Calculated properties

ScMg₂ in P4/nmm, tetragonal
functional: r2SCAN
modulus of rigidity: 30 GPa
Young's modulus E: 74 GPa

Na2Sr5Ca4Sn3O4 in Cmmm
functional: r2SCAN+rVV10
formation energy: -1.73 eV/atom

Fe₆Rh₇Ga in R3̄, rhombohedral
functional: r2SCAN
modulus of rigidity: 84 GPa
Young's modulus E: 223 GPa

thallium arsenic selenide in R3m, rhombohedral, (022̄1) surface plane
functional: r2SCAN+rVV10
surface energy γ: 0.31 J m⁻²

CoCu₂Ga₇ in P4/mnc, tetragonal
functional: r2SCAN
volume: 14.6 Å^3/atom

Th7Ni3 in P63mc
functional: r2SCAN
formation energy: -0.26 eV/atom

Sc₂Be₂₄C₉N₆ in P3̄1m, trigonal
functional: r2SCAN
net magnetic moment μ: 0.00 Bohr magnetons per atom

Cu15Sc7Ir8O30 in C2/m, (110) surface
functional: r2SCAN
electron work function: 4.65 eV